First-principles data

We ran LDA on Sc₂YN₃ (Pmmn) and found that its mean atomic volume is 11.9 A^3/atom.